First-principles data

With RPBE//rev-vdW-DF2, we obtain for SiH3 adsorbed on Co/Si-terminated CoSi(100) precovered with 3.4 CO per nm² (1.17 nm² cell) (remark: the same calculation in rev-vdW-DF2 missed its lab check on clean surfaces) a formation energy referenced to gas-phase SiH4 and H2 of -0.71 eV and a weakening of adsorption relative to the clean surface (positive if weaker) of -0.05 eV. With HISS, we obtain for Al on the Ga sublattice near the interface of an Al0.25Ga0.75N film pseudomorphic to GaN(0001) (6.2 Å into the GaN from interface 1, the Ga face, (0001), of GaN against Al0.25Ga0.75N, at a site bonded to 4 N, Fermi level at the VBM of GaN, against fcc Al and α-Ga) (remark: one site in one model; a hybrid's energy for a metal is a doubtful reference; not checked against measurements) a formation energy of the defect with charge q = 0 of -1.94 eV.